When the aqueous conversion of [Ge(C3H2O4)2(OH)(H2O)]⁻ (octahedral, singlet, ligand bound by 4 carboxyl O) to [Ge(C3H2O4)(C3H3O4)(OH)2]⁻ (trigonal bipyramidal, singlet, ligand bound by 3 carboxyl O, protonated at carboxyl O) (balanced by liquid water; ligand, in any protonation state: malonate) is calculated with PBE0-D3(BJ)/SMD//B3LYP-D4 with no outer waters (remark: not checked against measurements), the standard Gibbs free energy change at 25 °C is -2.4 kJ mol⁻¹.

We ran PBEsol on a vacancy–Ca defect pair (v_Y–Ca_Y) in bixbyite yttrium oxide (in the lowest-lying minimum on its diffusion path) (remark: the pair may not be bound; a rival form or path lies close; not checked against measurements) and found that its V_rel (q = -4, EF = VBM) is 18.4 Å³ and its relaxation volume ΔV_rel of the -4 charge state, Fermi energy at the conduction band edge is 2.0 Å³.

When gaseous Pd(OH)(dmap) (name: (1-dimethylamino-2-propoxo)(hydroxo)palladium) is calculated with ωB97M-V without VV10//ωB97X-D3(BJ) (remark: not checked against measurements), the orientationally averaged static electronic polarizability is 16.9 Å³.

When an O atom (in C3H9O4Si; bonded to 2 O) of the adsorbed product of the step O-SiMe2(OMe)* + O3 → O-SiMe(OMe)(OOOMe)* (earlier: SiMe2(OMe)2 binds at O-H and loses OMe as MeOH) on α-cristobalite SiO2(101) surface with 4.9 single silanol groups per nm² (coverage 0.61 × 10¹⁴ cm⁻²) is calculated with r2SCAN ΔSCF on r2SCAN+rVV10 geometries (remark: its lab check passed, but had no case like this; the product may have lower forms), the O 1s initial-state shift vs. the substrate line is 3.39 eV.

We ran HSE06 ΔSCF on r2SCAN geometries on a Ga atom (with a share of the trapped electrons; neighbours O at 1.87, 1.87 and 1.89 Å; nearest metal Ga at 2.50 Å; 1.58 Å from the defect) at an O vacancy with one H 2.3 Å away (charge -1; as H on metal; the missing O was bonded to 2 Ga and 1 Zn; the metals nearest to the vacant site are Ga at 1.6 Å, Ga at 1.8 Å, Zn at 2.5 Å, Zn at 2.9 Å and Zn at 3.3 Å) in amorphous gallium zinc oxide with an atomic Ga:Zn ratio of 1:5 (remark: not checked against measurements; a learned potential made the glass; metals trap two of the electrons, and in HSE06 such forms are almost never as stable as charge +1; without the cell's charged background, about 0.2 eV higher per unit of positive charge) and found that its Ga 2p chemical shift in binding energy, referenced to the average of all Ga sites in the defect-free film is -0.58 eV.

When V_O near the interface of SiO2 on Si0.5Ge0.5(001), Si0.5Ge0.5 lattice-matched in plane to Si (5.7 Å into the amorphous SiO2 from interface 1, total charge 0, reaction: Si-Si + a free H atom → Si• + H-Si, or a bridge of H) is calculated with LC-ωPBE + transition-state theory with a kT/h prefactor (remark: one path at one site in one model; not checked against measurements), the log10 kr (s⁻¹, ZPE-corrected, T = 125 °C) is -14.0 and the log10 kr (s⁻¹, ZPE-corrected, T = 400 °C) is -2.8.

We ran r²SCAN on a Ga atom (with a share of the trapped electrons; neighbours O at 1.89, 1.90, 1.95 and 2.10 Å; nearest metal Ga at 2.38 Å; 1.45 Å from the defect) at an O vacancy with one H 3.9 Å away (charge -1; as H on metal; the missing O was bonded to 2 Ga and 2 Zn; the metals nearest to the vacant site are Ga at 1.4 Å, Ga at 1.7 Å, Ga at 2.1 Å, Ga at 3.0 Å and Ga at 3.6 Å) in amorphous gallium zinc oxide with an atomic Ga:Zn ratio of 5:1 (remark: such values missed their lab check; a learned potential made the glass; metals trap two of the electrons; the sign means little, as η is near 1) and found that its NQCC C_Q for Ga-71 is -12.6 MHz and its asymmetry parameter η of the electric field gradient tensor is 0.93.

We ran PBEsol ΔSCF on r2SCAN+rVV10 geometries on a surface Zn atom (bonded to 3 O, and to O of the adsorbate; level with the adsorbate-free surface's top heavy atom) beside reacted acetic acid (split into C2H3O2 (on Zn) and H (on O)) on clean wz-ZnO(10-10) surface (coverage 0.75 × 10¹⁴ cm⁻²) (remark: other products may be lower) and found that its Zn 2p3/2 binding energy shift relative to the substrate peak is 0.58 eV.

We ran r²SCAN on Mn on Si's site in 3C-SiC (F-43m) (net spin 3 μB at charge 0 and 4 μB at charge -1) (remark: such values missed their lab check) and found that its full width at half maximum of the emission band at 0 K for hole capture at charge -1 is 0.36 eV.

We ran r2SCAN on r2SCAN+rVV10 geometries on an F atom (in F4Mo; bonded to Mo, and to Ga of the surface; F-Mo 1.99 Å, F-surface Ga 1.94 Å) of reacted MoF6 (split into F4Mo (on Ga and O) and 2 × F (on Ga)) on bare (010) β-Ga2O3 (coverage 0.73 × 10¹⁴ cm⁻²) (remark: the surface is metastable, as it has a lower form; other products may be lower) and found that its F Bader charge (ground state) is -0.68 e.

When a vacancy–C defect pair (v_O–C_O) in monoclinic hafnium oxide (P21/c) (O sites: CN = 4 to Hf, d_avg = 2.20 Å, and CN = 3 to Hf, d_avg = 2.08 Å, M = 1 μB (q = +3), 0 μB (q = +2), metastable at q = +3) is calculated with DD-r2SCAN (remark: it has rearranged away from the named sites; one charge is never the lowest (negative U); the host also self-traps holes; such values missed their lab check), the full width at half maximum of the emission band at 0 K for hole capture at charge +2 is 0.48 eV.

We ran r²SCAN on Os migration by the interstitial mechanism in TiB2 (P6/mmm) (remark: not checked against measurements) and found that its Em in the (001) plane is 1.16 eV, its migration barrier in all three dimensions is 2.30 eV, its E_int − E_min, with E_int for the true interstitial and E_min for the lowest-energy form, on a host site is 0.69 eV and its diffusion barrier between interstitial sites, excluding paths that rest on a host atom's site is 0.46 eV.

We ran PBEsol on the [011] step on the (100) surface of nickel (Fm-3m) (stepped (3 -1 1) face without reconstruction, monolayer steps, 3.7 Å terrace width, 10-coordinate Ni atom counting bonds up to 2.94 Å) and found that its displacement u⊥ from the bulk lattice site (normal to the vicinal plane, positive outwards) is 0.05 Å, its average relative bond-length change Δd/d_bulk is -0.3 %, its centre of the occupied d band (εd − EF) is -1.91 eV and its magnetic moment on the atom is 0.68 μ_B.

We ran ωB97X-D3(BJ) on the gas-phase ligand exchange TaH(CH3)2Cl2 + AlH3 → TaH2(CH3)Cl2 + AlH2(CH3) and found that its molar entropy of the transition structure for elementary step 2 of 2 on the singlet PES relative to the separated reactants (298 K, 1 bar) is -167.7 J/(mol K) and its zero-point energy contribution to the transition-state enthalpy relative to the separated reactants (singlet pathway, step 2 of 2) is 11.9 kJ mol⁻¹.

We ran HSE06 on interstitial O near the interface of Al2SiO5 on GaN(0001) (1.3 Å into the amorphous Al2SiO5 from interface 2, the N face, (000-1), of GaN against Al2SiO5, bonded to 2 Al + 1 Si at charge +2, bonded to 3 Al at charge -2) (remark: one site in one model; the defect moves or rebonds away from this site; this method missed its lab check) and found that its Fermi contact coupling of 14N at the atom carrying the most spin, charge state +1 is 12.8 MHz.

We ran r2SCAN+rVV10 on Mg5 cluster on Mo(110) (most stable three-dimensional or standing geometry) and found that its d_min(Mg-Mg) in the cluster is 2.95 Å, its d_min(Mo_surf) is 2.71 Å, its net Bader charge of the cluster is 3.86 e, its net spin magnetization of the cluster by Hirshfeld partitioning is 0.0 μ_B and its adhesion energy of the cluster to the support, without cluster relaxation energy (positive = attractive) is 8.90 eV.

We ran r2SCAN+rVV10//rev-vdW-DF2 on the reaction Ru(tmm)(CO)3* → Ru(CH2C(CH)CH2)(CO)3* + H* on Al-terminated RuAl(100) precovered with 6.2 CH3 per nm² (1.61 nm² cell, tmm: trimethylenemethane) (remark: the same calculation in rev-vdW-DF2 missed its lab check on clean surfaces' barriers; the barrier may be too high, as the path starts above the reactants' lowest state; the barrier may be too low, as DFT didn't follow the whole path) and found that its energy barrier for the surface reaction from the adsorbed initial state is 2.07 eV, its Ea,app (from the gas-phase reactant) is 1.25 eV and its coverage-induced shift of the transition-state energy from its clean-surface value, both relative to the gas phase is 1.45 eV.

We ran G0W0@ωB97X-D3(BJ)//ωB97X-D3(BJ) on gaseous AlMe2(hfac) (name: (hexafluoroacetylacetonato)dimethylaluminium) (remark: not checked against measurements) and found that its ionization energy of occupied level 2, counted from the highest, degenerate levels grouped is 10.9 eV, its ionization energy of occupied level 3, counted from the highest, degenerate levels grouped is 11.7 eV, its ionization energy of occupied level 4, counted from the highest, degenerate levels grouped is 12.0 eV, its ionization energy of occupied level 5, counted from the highest, degenerate levels grouped is 13.6 eV, its ionization energy of occupied level 6, counted from the highest, degenerate levels grouped is 13.7 eV and its ionization energy of occupied level 7, counted from the highest, degenerate levels grouped is 13.7 eV.

We ran B2GP-PLYP-D3(BJ)//ωB97X-D3(BJ) on gaseous Cr(CO)5(PF3) (name: pentacarbonyl(trifluorophosphine)chromium) (remark: not checked against measurements) and found that its electron affinity (adiabatic) is 0.60 eV and its anion vertical electron detachment energy (VEDE) is 3.34 eV.

When the band of the symmetric B-H stretch of BH2 bonded to two Ge (one mode per cell) at the reacting site after the step B2H6(g) → BH3* + BH3(g) (at two bonded surface atoms (bare Ge and bare Ge)) on otherwise H-terminated Ge(110) (1.4 nm² surface cell) is calculated with rev-vdW-DF2 (remark: the product may have lower forms), the average bond length for the stretching mode is 1.202 Å.

We ran ωB97X-D3(BJ) on the homogeneous gas reaction RhH(CO)4 + SiF2 → Rh(SiHF2)(CO)4 (bond insertion) and found that its product Rh-H distance for the bond that was broken is 3.27 Å, its Mayer bond order between the formerly bonded Rh and H atoms in the product is 0.03, its Rh-Si distance in the product (new bond) is 2.34 Å, its Mayer bond order of the new Rh-Si bond in the product is 0.84, its Si-H distance in the product (new bond) is 1.48 Å and its Mayer bond order of the new Si-H bond in the product is 0.93.

When an ordered monolayer of the aminosilane C22H49NSi (O-H* + R-SiMe2(NMe2) → O-SiMe2R* + HNMe2, R = octadecyl) on m-ZrO2(-111) (hydroxylated, 4.5 bridging OH per nm²) (Γ = 2.25 molecules nm⁻², 1/cell) is calculated with rev-vdW-DF2 (remark: includes a rearrangement of the surface), the total number of gauche linkages in the tails is 0 per cell, the average number of molecule–surface bonds is 1 per molecule and the adsorbate–surface Si–O bond length is 1.66 Å.

We ran PBEsol on a random distribution of Cl on the Co sublattice of cobalt disilicide (Fm-3m) (concentration 9% on the cobalt sublattice, 2.9 per 100 sites overall) (remark: many defects may have changed form on relaxing) and found that its density of states at the Fermi level is 0.24 states/(eV atom).

We ran G0W0@ωB97X-D3(BJ)//ωB97X-D3(BJ) on gaseous NiF(acac) (name: (acetylacetonato)fluoronickel) (remark: not checked against measurements) and found that its ionization energy of occupied level 37, counted from the highest, degenerate levels grouped is 19.9 eV, its ionization energy of occupied level 38, counted from the highest, degenerate levels grouped is 23.2 eV, its ionization energy of occupied level 39, counted from the highest, degenerate levels grouped is 24.5 eV, its ionization energy of occupied level 40, counted from the highest, degenerate levels grouped is 25.3 eV, its ionization energy of occupied level 41, counted from the highest, degenerate levels grouped is 32.0 eV and its ionization energy of occupied level 42, counted from the highest, degenerate levels grouped is 32.8 eV.